* a-SiO2 (4.1 OH/nm²), reaction O-H* + Ru(EtCp)2 → O-Ru(EtCp)* + EtCpH (Ru(EtCp)2 = bis(ethylcyclopentadienyl)ruthenium) at a full inhibitor layer of 1,2,4-triazole (bound by triazole + OH* → C2H2N3* + H2O; 3.4 per nm²), less one molecule per cell,, 1.45 nm² cell: r2SCAN+rVV10 (remark: not checked against measurements; one patch of a glass that a learned potential made; the slab has a lower form) saddle-point energy relative to the isolated reactants 1.29 eV, ΔE‡ (from the adsorbed state) 2.19 eV, energy change of reaction from isolated reactants to adsorbed products 0.41 eV, ΔEr for non-interacting reactants going to non-interacting products 1.70 eV
* amorphous Si3N4 film surface with NH2 and NH site densities of 4.3 and 4.3 nm⁻², respectively, reaction Ru(tmm)(CO)3 → Ru(tmm)(CO)2* + CO (Ru(tmm)(CO)3 = tricarbonyl(trimethylenemethane)ruthenium) at a full inhibitor layer of benzotriazole (bound by benzotriazole + NH2* → C6H4N3* + NH3; 3.4 per nm²), less one molecule per cell,, 1.16 nm² cell: HSE06-D3(BJ)//r2SCAN+rVV10 (remark: not checked against measurements; an unconfirmed saddle; its edge-sharing tetrahedra may be unusually reactive; one patch of a glass that a learned potential made; the slab has a lower form) saddle-point energy relative to the isolated reactants 1.23 eV, ΔE‡ (from the adsorbed state) 1.98 eV, shift of the transition-state energy by the inhibitor, inhibited less uninhibited surface, each at its best site 0.39 eV